Calculated properties

reduced-density amorphous InGaZnO$_{4}$ (ρ = 5.24 g cm⁻³), O atom (neighbours Zn at 1.84 Å (which has 4 O), In at 2.09 Å (5 O), In at 2.14 Å (5 O); 2.79 Å from the defect) at an O vacancy (charge +2; the missing O was bonded to 1 Ga and 3 Zn; nearest metals Zn at 1.8 Å, Ga at 2.0 Å, Zn at 2.8 Å, Zn at 2.8 Å and In at 3.5 Å) by r2SCAN ΔSCF (remark: not checked against measurements; a learned potential made the glass; includes a lasting rearrangement of the glass; without the cell's charged background, about 0.2 eV higher per unit of positive charge) -> O 1s binding energy relative to the average for oxygen in the defect-free film -0.30 eV